Compound & Case & Functional & Remark & E_th (thermochemical, 0 K) [eV] \\
\hline
electron-impact ion-pair formation from gas-phase SnH₃(SiH₃) producing SnH₃⁻ and SiH₃⁺ & - & B2GP-PLYP-D3(BJ)//ωB97X-D3(BJ) & not checked against measurements & 9.05 \\
gas-phase ion-pair formation e⁻ + CH2NHMe → MeN=CH2⁺ + H⁻ + e⁻ & parent molecule: methylaminomethyl radical & r²SCAN-D4//ωB97X-D3(BJ) & not checked against measurements & 9.70 \\
ion-pair production in the gas phase (e + SiF₃(OAc) → SiF₂(OAc)⁺ + F⁻ + e) & - & PBE0-D3(BJ)//ωB97X-D3(BJ) & not checked against measurements & 9.99 \\
ion-pair production in the gas phase (e + TaCl₅ → TaCl₄⁺ + Cl⁻ + e) & - & B2GP-PLYP-D3(BJ)//ωB97X-D3(BJ) & not checked against measurements & 7.24 \\
dissociation of an isolated CoH(CO)₂ molecule into Co(CO)₂ and H⁻ upon capture of a free electron & - & B2GP-PLYP-D3(BJ)//ωB97X-D3(BJ) & not checked against measurements; the double hybrid and the other functionals disagree; spin-contaminated & 0.74 \\
the gas-phase dissociative ionization e⁻ + MoHCl2 → MoHCl⁺ (rearranged) + Cl + 2 e⁻ & - & B2GP-PLYP-D3(BJ)//ωB97X-D3(BJ) & not checked against measurements & 12.05 \\
reaction Ga(GeH₃)Cl₂(g) + e⁻ → GaCl₂⁻(g) + GeH₃(g) & - & r²SCAN-D4//ωB97X-D3(BJ) & not checked against measurements & -0.24 \\
dissociative ionization of gas-phase GeH₂(NH₂)₂ by electron impact to give GeH(NH₂)₂⁺ + H + 2e⁻ & - & ωB97M-V//ωB97X-D3(BJ) & not checked against measurements & 9.66 \\
dissociation of an isolated CrOCl₄ molecule into CrCl₄ and O⁻ upon capture of a free electron & - & ωB97M-V//ωB97X-D3(BJ) & not checked against measurements; spin-contaminated & 0.36 \\
reaction SO₂(OH)(g) + e⁻ → SO₂⁺(g) + OH⁻(g) + e⁻ & - & B2GP-PLYP-D3(BJ)//ωB97X-D3(BJ) & not checked against measurements & 11.58 \\
reaction Ru(CO)₂(PF₃)(g) + e⁻ → Ru(CO)₂⁺(g) + PF₃(g) + 2e⁻ & - & B2GP-PLYP-D3(BJ)//ωB97X-D3(BJ) & not checked against measurements & 9.52 \\
dissociative ionization of gas-phase MoBr₂(CO)₃ by electron impact to give MoBr(CO)₃⁺ + Br + 2e⁻ & - & B2GP-PLYP-D3(BJ)//ωB97X-D3(BJ) & not checked against measurements; a ground state's spin is unsure & 11.07 \\
ion-pair production in the gas phase (e + RuCl(NH₂) → Ru(NH₂)⁺ + Cl⁻ + e) & - & PBE0-D3(BJ)//ωB97X-D3(BJ) & not checked against measurements & 7.86 \\
the gas-phase dissociative ionization e⁻ + GaCl(NEt2) → GaCl + NEt2⁺ (rearranged) + 2 e⁻ & - & r²SCAN-D4//ωB97X-D3(BJ) & not checked against measurements & 6.09 \\
gas-phase ion-pair formation e⁻ + C7F8 → C7F7⁺ (SMILES F[C](F)c1c(F)c(F)c(F)c(F)c1F) + F⁻ + e⁻ & parent molecule: octafluorotoluene & PBE0-D3(BJ)//ωB97X-D3(BJ) & not checked against measurements & 9.12 \\
gas-phase dissociative electron attachment e⁻ + SiF3(OEt) → SiF3⁻ + OEt & - & r²SCAN-D4//ωB97X-D3(BJ) & not checked against measurements; a structure keeps a stray imaginary mode & 2.88 \\
reaction Ti(CF₃)Cl₃(g) + e⁻ → TiCl₃⁻(g) + CF₃(g) & - & ωB97M-V//ωB97X-D3(BJ) & not checked against measurements & -0.29 \\
dissociation of an isolated SF₃Cl molecule into SF₃ and Cl⁻ upon capture of a free electron & - & PBE0-D3(BJ)//ωB97X-D3(BJ) & not checked against measurements & -1.17 \\
gas-phase dissociative ionization e⁻ + AlH2(vinyl) → AlH2⁺ + C2H3 + 2 e⁻ & - & ωB97M-V//ωB97X-D3(BJ) & not checked against measurements & 10.94 \\
gas-phase dissociative ionization e⁻ + AlBr3(py) → AlBr3 + pyridine⁺ + 2 e⁻ & py: pyridine & r²SCAN-D4//ωB97X-D3(BJ) & not checked against measurements & 10.53 \\
gas-phase dissociative electron attachment e⁻ + AlH(tBu) → Al(tBu) + H⁻ & - & r²SCAN-D4//ωB97X-D3(BJ) & not checked against measurements & 1.56 \\
the gas-phase dissociative ionization e⁻ + In(PH3) → In + PH3⁺ + 2 e⁻ & - & B2GP-PLYP-D3(BJ)//ωB97X-D3(BJ) & not checked against measurements & 9.82 \\
dissociative (e,2e) ionization of gas-phase Mo(PF₃)₅ to PF₃⁺ and neutral Mo(PF₃)₄ & - & B2GP-PLYP-D3(BJ)//ωB97X-D3(BJ) & not checked against measurements & 13.09 \\
gas-phase dissociative ionization e⁻ + Hdmap → (CH3)2NCH2CHCH3 + OH⁺ + 2 e⁻ & parent molecule: 1-dimethylamino-2-propanol & CCSD(T)//ωB97X-D3(BJ) & - & 17.06 \\